First-principles data

Ga5Al3Se8 (No. 156) / PBE+D3(BJ) / atomic volume 24.5 Å^3/atom
fcc Fe / DFT (LDA) (remark: not the ground state) / magnetic moment 0.00 μ_B/atom [expt.: Fe (fcc, Fm-3m): saturation moment per atom = 2.5 μB (film, metastable fcc, epitaxial, high-spin, lattice constant 3.65 A)]
RuNiGe2 (No. 4), +1% biaxial strain parallel to (010) / DFT (PBE) / longest Ru–neighbour distance in the first coordination sphere 3.040 angstrom / (010) out-of-plane strain -1.060 %
Pb4Sn3Se7 (No. 160) / MACE-MPA-0 (machine-learned potential) / atomic volume 29.1 Å^3/atom